DFT results

At the ωB97M-V//ωB97X-D3(BJ) level, gaseous nBuSH (name: 1-butanethiol) (remark: the ion is at best metastable) shows a S 3p weight in the excess-electron MO of the fragmented anion of 94 % and an rms radius of the added electron's orbital after fragmentation of the anion of 1.6 Å.
According to ωB97M-V//ωB97X-D3(BJ), gaseous AlF3(SMe2) (name: (dimethyl sulfide)trifluoroaluminium) has a S 3p weight in the excess-electron MO of the fragmented anion of 89 %, a H 1s weight in the excess-electron MO of the fragmented anion of 5 % and an rms radius of the added electron's orbital after fragmentation of the anion of 1.5 Å.
According to ωB97M-V//ωB97X-D3(BJ), gaseous S(O)H2 (name: dihydridooxosulfur) has a S 3p weight in the excess-electron MO of the fragmented anion of 97 % and an rms radius of the added electron's orbital after fragmentation of the anion of 1.4 Å.